crystal  system  theory  remark  shortest N–Si interatomic distance involving the solute [Å]  N solute charge from Bader analysis [e]  Voronoi volume V_V of solute N [Å^3]
interstitial N at the metastable form of the coincidence interface of Si-terminated NiSi2(111) with O-terminated α-quartz SiO2(0001)  most stable site, one solute atom per 0.88 nm², matched at 7:4 surface cells, rotated by 19.1°, SiO2 strained by 2.4% and 2.4%  r²SCAN  an idealized interface, with no sites tried inside the SiO2; the partner has distorted; the clean interface may be only metastable  1.72  -2.36  12.3